pristine Rh(111) surface, reaction MoCl4* → MoCl3* + Cl* (further dissociation; following MoCl5 → MoCl4* + Cl*; the grafted Mo is bonded to three Rh of the surface), 0.99 nm² cell / r2SCAN+rVV10 (remark: r2SCAN+rVV10's magnetism here may be an artefact) / E_ZPE(TS) − E_ZPE(initial state): -0.01 eV / ZPE correction to the reaction energy: -0.01 eV
In-site-doped In2O3 (Ia-3) with [Ge]/([Ge] + [In]) = 1.56% (4.8×10²⁰ cm⁻³), periodic array of neutral dopants, site beside 6 O, at the undoped r2SCAN lattice, site symmetry -3, no spin-orbit coupling / LAK on r2SCAN geometries (remark: the same calculation in HSE06 missed its lab check; another form is close in energy, and other methods may prefer it) / calculated ΔE_g (undoped host, same electron density, jellium background): -0.002 eV / shift of the absorption edge to higher energy in the dopant-free host with the same number of extra electrons in jellium: 0.820 eV / electron optical mass in the jellium-doped pure host at equal carrier density: 0.334 m_0 / unscreened free-carrier plasma energy of the undoped crystal with as many electrons and a uniform neutralising background: 1.40 eV
cubic SrTiO3 (space group Pm-3m), Ce on Sr's site / r2SCAN with HSE06 band edges (remark: a further charge may be stable; not checked against measurements) / highest stable charge q: 2 e / lower limit of the stable charge states: 0.00 e
bare CoSi2(111), ending in a Si-Co-Si trilayer, ordered monolayer of the phosphonic acid C6H7O3P (R-PO(OH)2 → RPO3H* + ½ H2, R = phenyl) / optB88-vdW on rev-vdW-DF2 geometries (remark: this kind of calculation missed its lab check; at one density or more, a proton has passed between the heads, so the equation gives their average form; at one density or more, includes a rearrangement of the surface) / surface density that minimises the energy per molecule, of the two values 3.28 and 4.1: 4.10 molecules/nm²
monoclinic HfO2 (space group P21/c), Sr_Hf–V_O center, in its lowest form at each charge / DFT (r2SCAN) (remark: not checked against measurements) / lowest principal elastic dipole moment at charge 0 (positive sign: defect expands the lattice): 7.8 eV / intermediate principal elastic dipole component, charge 0 (sign convention: positive = expansive): 10.6 eV / largest principal value of the elastic dipole tensor in charge state 0 (positive for lattice expansion): 16.4 eV
zircon-type HfSiO4, Y_Hf–Y_Hf center, in its lowest form at each charge / HSEsol (remark: not checked against measurements) / E(0/-) - E_VBM: 0.47 eV / pressure dependence of the (0/-1) level above E_V, d(E_T − E_V)/dP: -2 meV/GPa / d[E_C − ε(0/-1)]/dP: 24 meV/GPa
wurtzite AlN (space group P63mc), Zr on Al's site, charge -1, spin 1, about C3v symmetry, nucleus: Al with 4 N at 1.86 to 1.93 Å, 2.84 Å from the atom with the most spin, mean of 3 alike / DD-PBE0 on HSE06 geometries (remark: the isotropic part lacks core polarization) / isotropic component of the aluminum-27 hyperfine interaction: 1.81 MHz / axial part b of the aluminum-27 hyperfine interaction (A∥ = A_iso + 2b): 0.76 MHz
HfO2 on Si(001), Si atom (bonded to 4 Si at 2.41 to 2.54 Å; 0.8 Å from the defect's centre; 4.0 Å into the Si from the interface) at a Si vacancy (charge -1; spin moment 1 μB; 4.6 Å into the Si from the interface) in a stack / PBEsol ΔSCF on HSE06 geometries (remark: atoms' shifts narrowly missed their lab check; one small model of the interface; the mean of any spin-split line; atoms move off their sites; the frozen core made Si's shifts 12% too large in test molecules) / XPS binding-energy shift of Si 2p from the same atom's defect-free value: 0.37 eV
amorphous gallium zinc oxide with an atomic Ga:Zn ratio of 1:5, O atom (bonded to 4 Zn; 2.57 Å from the defect) at an O vacancy holding two H (charge +2; as one H on metal and a hydroxyl; the missing O was bonded to 4 Zn; nearest metals Zn at 1.9 Å, Zn at 1.9 Å, Zn at 2.3 Å, Zn at 2.9 Å and Zn at 3.1 Å) / DFT (r2SCAN) (remark: not checked against measurements; a learned potential made the glass; without the cell's charged background, about 0.2 eV higher per unit of positive charge; with the core hole its sign may differ) / initial-state O 1s core-level shift (CLS) from the mean O binding energy in the defect-free film: -0.04 eV / initial-state O 1s core-level binding energy shift relative to the same atom in the defect-free structure: 0.07 eV
sphalerite (ZnS), point defect Co_Zn, in the growth that favours it most, with chemical potentials relative to the elements of -0.32 eV for Co and -1.23 eV for Zn / r2SCAN with HSE06 band edges (remark: not checked against measurements) / defect formation energy at the valence band maximum (q = 0): 0.08 eV / defect formation energy at the valence band maximum (q = -1): 2.82 eV / defect formation enthalpy with the Fermi energy at midgap: 0.08 eV
PbSnSeTe monolayer of the SnS structure type whose top side carries Sn and Se and whose bottom side carries Pb and Te, lowest form kept from a search in a 2×2 cell, on the polar form's lattice, space group Cmm2 / r2SCAN+rVV10 (remark: not checked against measurements; only roughly relaxed, and may have returned to the polar or another known form) / energy relative to the polar phase: -11.00 meV per 4-atom cell / magnitude of the potential step across it: 0.38 V / vertical distance between the topmost and bottommost atoms: 2.95 Å
monoclinic HfO2(010) film with Mo(110) top and bottom electrodes and 5.6 × 10¹⁴ cm⁻² of extra oxygen, interstitial H (3.3 Å into the electrode from the electrode's outer plane; nearest its centre are H at 0.0 Å, Mo at 1.8 Å and Mo at 1.8 Å) in a stack / PBEsol on r2SCAN geometries (remark: atoms' shifts narrowly missed their lab check; one small model of the interface) / mean initial-state Mo 3d core-level shift (CLS) in binding energy due to the defect for 3 atoms at 1.8 Å from its centre: 0.03 eV / initial-state contribution to the defect-induced Mo 3d binding-energy shift of an atom 1.9 Å from the defect's center: 0.05 eV / initial-state contribution to the defect-induced Mo 3d binding-energy shift of an atom 2.7 Å from the defect's center: 0.04 eV / initial-state contribution to the defect-induced Mo 3d binding-energy shift of an atom 2.8 Å from the defect's center: 0.04 eV / initial-state contribution to the defect-induced Mo 3d binding-energy shift of an atom 2.9 Å from the defect's center: 0.03 eV / initial-state contribution to the defect-induced Mo 3d binding-energy shift of an atom 3.0 Å from the defect's center: 0.03 eV
monolayer of CdCl2 stacked on an identically oriented SnSe2 monolayer in the AbC AbC arrangement, sites lettered from the bottom, anions in capitals, strained to a common lattice / DFT-LDA (remark: not checked against measurements) / E_VBM − E_vac (top side): -5.991 eV / vacuum-aligned CBM (top-side vacuum reference): -5.288 eV
clean (2×2) adatom-reconstructed Si(111) surface, with rest atoms, after uptake of 2.6 Cl atoms/nm², reaction 1/2 Cl2(g) → Cl(surface), 1.53 nm² cell / RPBE//r2SCAN+rVV10 (remark: r2SCAN+rVV10 missed its lab check on metals; a rebuilt layer, which a real surface needn't reach) / mean energy of reaction for building up this coverage from zero: -2.44 eV / average reaction energy from 1.3 per nm² to this coverage: -2.60 eV
a shorted capacitor of polar (Pca21) Hf0.5Zr0.5O2 (001) between RuAl(110) electrodes, 8 cation planes thick, ordered alloy, CsCl-type RuAl strained to fit the film, abrupt single-domain model, polarization counted from cubic fluorite, with 1/2 O removed for each outermost cation at its top interface, polarized away from the top interface, planes counted from the interface that the polarization points away from / r2SCAN+rVV10 (remark: not checked against measurements) / out-of-plane polar cation–anion displacement δ_z in cation plane 2: 0.29 Å / out-of-plane polar cation–anion displacement δ_z in cation plane 3: 0.30 Å / out-of-plane polar cation–anion displacement δ_z in cation plane 4: 0.30 Å / out-of-plane polar cation–anion displacement δ_z in cation plane 5: 0.31 Å / out-of-plane polar cation–anion displacement δ_z in cation plane 6: 0.31 Å / out-of-plane polar cation–anion displacement δ_z in cation plane 7: 0.32 Å
CO on chlorinated α-Al2O3(0001) (5.1 nm⁻² terminal Cl, 5.1 nm⁻² bridging OH), coverage 0.73 per nm², intact / r2SCAN+rVV10 / distortion energy of the surface on adsorption: 0.15 eV / distortion energy of the adsorbate, E_dist,ads: 0.00 eV / interaction energy of adsorbate and substrate frozen in their adsorbed geometries: -0.41 eV / non-local dispersion part of the adsorption energy: -0.14 eV / change in zero-point vibrational energy on adsorption: 0.05 eV / highest harmonic wavenumber of the adsorbate: 2224 cm⁻¹
Ni2Al3 (space group P-3m1), Ag diffusing by the vacancy mechanism, on Ni's site, paired with a vacancy of Ni, rich limits set by the pure elements or spontaneous vacancies, ignoring other compounds / PBEsol on r2SCAN geometries (remark: the same calculation in r2SCAN missed its lab check; the whole cell distorts, so it may depend on the cell's size; an upper bound; diffusion in real samples may be far faster) / Q with thermal equilibrium vacancies (Ni-rich limit): 4.67 eV / Q with thermal equilibrium vacancies (Al-rich limit): 3.12 eV
reaction RuCl2(CO)3* → RuCl2(CO)2* + CO* on Al-terminated RuAl(100) precovered with 1.9 CH3CH(CH2)CH3 per nm², 1.07 nm² cell / harmonic transition-state theory on optB88-vdW//rev-vdW-DF2 (remark: the same calculation in rev-vdW-DF2 missed its lab check on clean surfaces' barriers; it may split as it lands; may be too fast, as any rise to the separated fragments isn't counted) / log10 of the forward rate coefficient in s⁻¹ at 200 °C: 1.9 / log10 of the forward rate coefficient in s⁻¹ at 300 °C: 3.5 / log10 of the forward rate coefficient in s⁻¹ at 400 °C: 4.7
HCl + Zn(OH)(SH)(H2O)2 → H2S + ZnCl(OH)(H2O)2 (in water), undissociated molecules at 1 mol/L in pure water, no explicit solvent / ωB97M-V/C-PCM//B3LYP-D4 (remark: checked against only a few measurements) / Gibbs free energy change for the reaction at 25 °C: -56.6 kJ/mol
COOH adsorbed on Ir(111) precovered with 1.9 hfac per nm², 1.61 nm² cell, hfac: hexafluoroacetylacetonate / rev-vdW-DF2 / net charge of the adsorbed species by Bader analysis: -0.18 e / change in work function due to adsorption: 0.03 eV / highest harmonic vibrational frequency of the adsorbate: 3047 cm⁻¹
a-SiO2 (4.1 OH/nm²), band of the antisymmetric deformation of CH3 bonded to C (mixed with the scissor of CH2 bonded to C and N; 5 modes per cell) at the reacting site after the step O-H* + SiMe3(NEt2) → O-SiMe2(NEt2)* + CH4, 1.5 nm² cell / r2SCAN+rVV10 (remark: not checked against measurements; one small patch, and a learned potential made the glass; the product may have lower forms) / out-of-plane IR intensity per cell: 8.7 km/mol
amorphous indium scandium oxide (In:Sc = 5:1 in atomic ratio) with interstitial hydrogen, Fermi level at the conduction band minimum, against ½H2 / DD-PBE0 (remark: a learned potential made the glass; not checked against measurements; some of its traps are shallow in r2SCAN, and may ionise in a larger cell) / standard deviation of the defect formation energy across sites (q = -1): 0.47 eV
Ti5Si3 (space group P63/mcm), V solute, rich limits set by the pure elements or spontaneous vacancies, ignoring other compounds / RPBE on r2SCAN geometries (remark: not checked against measurements) / activation energy for interstitial diffusion at equilibrium under Ti-rich conditions, referenced to the most stable site: 2.77 eV / activation energy for interstitial diffusion at equilibrium under Si-rich conditions, referenced to the most stable site: 3.97 eV
missing Si atom near the interface of SiO2 with Si(001) (model 3), 7.6 Å into the Si from interface 1, at a site bonded to 4 Si / hybrid DFT (HSE06) (remark: one site in one model; shallow levels aren't counted) / energetically favored charge state with E_F at the VBM of silicon: 1 e / stable defect charge at the n-type limit of the Si gap (E_F = E_CBM): -2 e
rutile SnO2 (space group P42/mnm), In on Sn's site next to interstitial H, charge +1, spin 1/2, about C1 symmetry, nucleus: Sn with 6 O at 2.00 to 2.17 Å, 2.17 Å from the atom with the most spin / DD-PBE0 on HSE06 geometries (remark: the isotropic part lacks core polarization) / a_iso(¹¹⁹Sn): 110 MHz / ¹¹⁹Sn dipolar hyperfine coupling T (A∥ = a_iso + 2T): 4.51 MHz
TiSi (space group Pnma), Cr migration by the vacancy mechanism, on Ti's site, paired with a vacancy of Ti, axes b < c < a / PBEsol on r2SCAN geometries (remark: the same calculation in r2SCAN missed its lab check) / extrinsic diffusion activation energy (fixed vacancy concentration): 2.94 eV
BN (space group F-43m), C_B–V_B center, charge -1, spin 1/2, about Cs symmetry, nucleus: B with 4 N at 1.52 to 1.59 Å, 1.52 Å from the atom with the most spin, mean of 2 alike / DD-PBE0 on HSE06 geometries / ¹¹B isotropic HFCC: -18.0 MHz / b(¹¹B) (A∥ = a + 2b): 2.97 MHz / C_Q(¹¹B): 0.48 MHz / spin density integrated over the atom's Voronoi cell: -0.005 electrons
O interstitial near the a-Al2O3/β-Ga2O3(-201) interface, 3.1 Å into the amorphous Al2O3 from interface 1, bonded to 2 Al + 1 O at charge +2, bonded to 3 Al at charge -2 / hybrid DFT (HSE06) (remark: one site in one model; its depth differs with its charge; this method missed its lab check; includes rebonding) / vertical level above valence band of β-Ga2O3 (charge +1 to 0): 4.53 eV / structural relaxation energy after vertical charging, q = +1 to q = 0: 2.35 eV / total mass-weighted displacement, +1/0: 16.5 amu^½ Å
N/H anion-site codoped P21/c monoclinic HfO2 at 3.12% and 3.12% of anion sites respectively, stress-free, Hf32O60N2H2 cell / r2SCAN+rVV10 / average Born effective charge of Hf: 5.09 e / average Born effective charge of O: -2.58 e / average Born effective charge of N: -3.19 e / average Born effective charge of H: -0.91 e
β-Ga2O3, Fe_Ga–Li_Ga center, charge 0, spin 5/2, on the Ga site with 4 O at a mean 1.84 Å and the Ga site with 6 O at a mean 2.00 Å, about C1 symmetry, nucleus: Fe with 6 O at 1.73 to 2.11 Å, part of the defect and with the most spin / DD-PBE0 on HSE06 geometries (remark: transition-metal guests' couplings missed their lab check; the orbital term is left out, and may be large) / ⁵⁷Fe Fermi contact coupling: -15.1 MHz / anisotropic ⁵⁷Fe hyperfine coupling constant b (A∥ = a + 2b): -3.33 MHz
MoP (space group P-6m2), point defect Ge_Mo / DFT (r2SCAN) (remark: not checked against measurements) / solution energy of Ge relative to bulk Ge and bulk Mo: 4.37 eV
the reaction SiH3N(CH3)2* → N(CH3)2* + SiH3* on Si-terminated NbSi2(10-12) precovered with 3.9 CH3O per nm², 1.53 nm² cell / harmonic transition-state theory on RPBE//rev-vdW-DF2 (remark: only an estimate, as no saddle converged; may be too fast, as any rise to the separated fragments isn't counted; further bonds break past the saddle) / log10 of the unblocked reaction probability per gas-surface encounter at 300 °C (no blocking by the layer): -9.0